DFT results

Q: What does HSE06@PBE give for Pb4SnSe2Te3 [Cm]?
A: The calculated widest band gap in the vicinity of the Fermi level is 0.637 eV and the calculated energy gap between occupied and unoccupied states is 0.637 eV.

Q: What does PBE give for the (11-20) surface of WSiC2 [R3m] (4.7 Å film)?
A: The WF is 4.59 eV.